First-principles data

With GGA-PBEsol, we obtain for the (10-10) surface plane of CoNiGe (P-62m) (11.4-Å-thick slab) (remark: doubtful) a magnetic moment of 0.18 μB/atom.
Calculations on Fe14ZnGe (Cmmm) with r²SCAN yield a lattice constant a of 5.956 Å, a lattice constant b of 8.019 Å and a lattice constant c of 8.009 Å.
With optB88-vdW, we obtain for an Ir substitutional on Al in zinc blende AlP (site fraction 1/27) (remark: doubtful) a net spin moment of the cell of 0.247 μB and a largest spin moment on one atom of 0.084 μB.
With rev-vdW-DF2, we obtain for Ag5Cu4 (I4/mmm) a density of states within about 0.4 eV of the Fermi level of 0.303 states/eV per atom.
Calculations on the (001) surface of ThCrS3 (Pnma) (5.8 Å film) with r²SCAN (remark: not the ground state) yield a surface energy of 0.68 J/m2.
Calculations on a neutral Sc-on-Y antisite in YSc2Cu (Cmcm) (relative to the pure elements, supercell of 32 atoms) with r²SCAN+SOC (remark: doubtful: it includes the strain energy of another functional's geometry) yield a formation energy of 0.20 eV.
Calculations on neutral interstitial Li in In6GaAlP8 (R3m) (simulation box of 48 atoms) with HSE (remark: doubtful) yield a computed widest gap near the Fermi level of 1.032 eV.
Calculations on an As substitutional on Si in YSi2 (P6/mmm) (6.25% As-doped) with r²SCAN yield a lattice constant a of 4.111 Å, a lattice constant c of 3.968 Å, a mean distance from the doped site to its 3 nearest neighbours of 2.484 Å and a change in volume per atom of 1.184 %.